First-principles data

Y2ScAlN4 (R3m), neutral Sc vacancy, 32-atom cell, from the pure elements
functional: r2SCAN
energy of formation: 9.91 eV

monoclinic ordered Rb0.5Li0.5F (C2/c, no. 15)
functional: PBE
computed band gap: 6.54 eV

(11-20)-oriented rhombohedral CdHgSSe surface (R3m, no. 160), d_slab = 4.2 Å
functional: PBE
EA: 3.76 eV

CoSi2, slab cut parallel to the (110) plane, approximately 9 Å thick, with W on the outermost Si sites
functional: r2SCAN
remark: doubtful
vacuum work function: 5.08 eV

(100)-oriented rutile-type SiO2 surface, d_slab = 4.2 Å
functional: SevenNet-l3i5 (machine-learned potential)
E_surf: 0.99 J m⁻²
observed: SiO2 (phase not stated): mean surface energy 0.307 J/m² (silica)

IrCoSi2 (P21), (001) surface, 13.9 Å film
functional: LDA
vacuum work function: 4.90 eV

cubic SnS2 (Fd-3m, no. 227)
functional: LDA
computed smallest direct gap: 1.077 eV
observed: SnS2 (CdI2 type (C6), P-3m1): smallest direct gap 2.88 eV (direct transition, optical absorption)

quartz-type GeO2, neutral Ge-site vacancy, 27-atom supercell
functional: PBE+D3(BJ)
computed largest energy gap near the Fermi level: 1.373 eV
computed gap between the highest occupied and lowest unoccupied levels: 0.276 eV
observed: undoped GeO2 (hexagonal, quartz type, P3121): band gap 6.6 eV

(110)-oriented zinc-blende CuCl surface (F-43m, no. 216), d_slab = 5.6 Å
functional: PBE
ionization energy: 5.30 eV

TaNb2P3 (Cc), (010) surface, 7.0 Å film
functional: WC
vacuum work function: 4.01 eV

monoclinic Mo4SSe5Te2 (Pm, no. 6), neutral Se-on-Te antisite defect (site 2 of 2), 24-atom cell, μi = μi(pure element)
functional: MACE-MPA-0+D3(BJ) (machine-learned potential)
energy of formation: -0.78 eV

tetragonal LiZr2Sb3 (P-4m2, no. 115)
functional: LDA
cell volume per atom: 21.9 Å³/atom